DFT results

Q: What does ωB97M(2)//PBE0-D3(BJ) give for the gas-phase reaction Ga(NEtMe) → Ga + NEtMe (remark: not checked against measurements)?
A: The reaction enthalpy for bond cleavage at 298 K is 309.8 kJ mol⁻¹.

Task: estimate the r²SCAN with HSE06 band edges result for the In_Si defect in GeSi₃ (space group P-4m2) (ordered alloy, Wyckoff 2g, site coordination 2 Si + 2 Ge, d_avg = 2.38 Å) (remark: may be too deep; only probably shallow; this method missed its lab check).
Answer: (-1/0) level relative to the valence band maximum 0.06 eV and (-1/0) level's depth below the conduction band minimum 0.87 eV

Q: What does r²SCAN + defect scattering theory give for off-center Cl on the Hf site in dihafnium silicide (space group I4/mcm) (remark: not checked against measurements)?
A: The direction-averaged residual resistivity per atomic percent in the dilute limit is 73.2 μΩ cm per at.%, the Δρ_0,a/c in the dilute limit is 93.8 μΩ cm per at.% and the c-axis residual resistivity per atomic percent in the dilute limit is 32.1 μΩ cm per at.%.

Q: What does r²SCAN give for a Ga atom (bonded to 4 O at 1.81 to 1.92 Å) in amorphous InGaZnO₄ quenched at 3 K/ps (pristine structure from quench run 1) (remark: such values missed their lab check; a learned potential made the glass; the sign means little, as η is near 1)?
A: The ⁷¹Ga C_Q is 13.9 MHz and the quadrupolar asymmetry parameter η_Q is 0.91.

Q: What does r²SCAN+rVV10 give for the ligand transfer F* + AlCl(CH3)2 → Cl* + AlF(CH3)2, which hands Cl to a top Ga atom (originally bonded to 3 F and 2 O; already with 2 Cl in place of as many F) on fluorinated β-Ga₂O₃(010) with 11.6 F/nm² (simulation cell with a 1.37 nm² cross-section parallel to the surface) (remark: not checked against measurements; other bonds change too; the ligand ends on another atom; the surface is metastable, as it has a lower form)?
A: The ΔE (separated reactants → separated products) is -0.55 eV and the E_des(product) is 1.26 eV.

Q: What does ωB97X-D3(BJ) give for gaseous B(NH3)⁻ (singlet, in loosely held pieces, anion of: ammineboron)?
A: The zero point energy (ZPE) is 0.702 eV, the min. harmonic vib. freq. is 37 cm^-1 and the maximum harmonic vibrational wavenumber is 4248 cm^-1.

Task: estimate the GGA-PBEsol result for rutile-phase TiO₂ containing 1 Bi in place of Ti and 1 F in place of O per 8 formula units (lowest in energy of the arrangements tried, relaxed to σ_ij = 0, Cm space group, indexed on the ideal rutile cell with a ≤ b) (remark: not checked against measurements).
Answer: lattice constant a 4.847 Å, unit-cell edge length b 4.847 Å, lattice parameter c 2.995 Å, V/Z 34.97 Å^3 and max. cell-angle deviation from 90° 6.3 °

Q: What does GGA-PBEsol give for chemical (antisite) disorder in ZrAl (space group Cmcm) (chemical long-range order 0.75 on a scale from 0 for random to 1 for ordered) (remark: a cell changed shape, which a film might not allow)?
A: The rms displacement u_rms of atoms from their lattice sites is 0.21 Å and the largest principal strain against the perfect crystal at equal volume (in any cell, uncertain by up to 2 points) is 4.5 %.